hydroxylated monoclinic HfO2(-111) surface (2.3 terminal OH/nm², 2.3 bridging OH/nm²), surface O atom (bonded to H and Hf, and to Ru of the adsorbate; 0.1 Å above the adsorbate-free surface's top heavy atom) beside the adsorbed product of the step Ru(dmbd)(CO)3 → Ru(dmbd)(CO)2* + CO (dmbd = 2,3-dimethylbutadiene), areal coverage of 0.76 per square nanometer by PBEsol ΔSCF on r2SCAN+rVV10 geometries (remark: its lab check passed, but had no case like this; the product may have lower forms) => EB(O 1s) (adsorbate-free surface E_vac = 0, calibrated to one experimental line) 536.39 eV, XPS chemical shift of O 1s from the substrate component 1.04 eV
OH-terminated α-cristobalite SiO2(101) bearing 4.9 single Si–OH groups per square nanometer, O atom (in H2IO3Si; bonded to 2 O) of the adsorbed product of the step O-SiH2I* + O3 → O-SiHI(OOOH)* (earlier: SiH2I2 binds at O-H and loses I as HI), areal coverage of 0.61 per square nanometer by HSE06 ΔSCF on r2SCAN+rVV10 geometries (remark: its lab check passed, but had no case like this; the product may have lower forms; less sure, as electrons probably drifted into a level that the hole pulls down) => EB(O 1s) (adsorbate-free surface E_vac = 0, calibrated to one experimental line) 541.34 eV, XPS chemical shift of O 1s from the substrate component 3.38 eV